GGA-PBEsol predicts that P substituting for O (site 2 of 3) in SrSnO$_3$ [#11] (1-in-18 replacement) has a net spin magnetisation per cell of 1 μ_B and a maximum local spin moment of 0.434 μ_B.

HSE gives a film, in (110) orientation, of Cs$_2$TlVF$_6$ (thickness of about 13 Å, with substitution of the outermost F by H) (remark: doubtful: the result may have an error that comes from the set-up or the analysis) a maximum local spin moment of 1.662 μ_B.

optB88-vdW predicts that a neutral Hf antisite on the Ni site in HfNi$_4$Si$_2$ [#136] (28-atom supercell, referenced to the pure elements) (remark: doubtful: it includes the strain energy of another functional's geometry) has an energy of formation of 1.25 eV.

HISS predicts that the (10-10) surface of SrNi3Ge2 [P63/mmc] (10.4 Å film) has an average DOS within approximately ±0.2 eV of the Fermi level of 0.424 states/eV per atom.

DFT-LDA gives Ag substituting for Te (site 2 of 5) in Ga$_7$Te$_{10}$ [#155] (1-in-20 replacement) (remark: doubtful: it includes the strain energy of another functional's geometry) a substitution energy of 1.81 eV.

r²SCAN-L gives Mo$_3$Si$_4$C$_7$ [#160] (remark: doubtful: it includes the strain energy of another functional's geometry) a formation energy of 0.09 eV atom⁻¹.

GGA-PBEsol predicts that Na$_2$Li$_2$IrO$_4$(001) surface [#12] (t$_{film}$ = 12.0 Å) has a net spin moment of 0.11 μB/atom.

HISS gives Ag substituting for Al in delafossite CuAlO$_2$ [#166] (1-in-16 replacement) a computed widest band gap in the vicinity of the Fermi level of 2.759 eV, a net spin magnetisation per cell of 2 μ_B and a maximum local spin moment of 0.859 μ_B.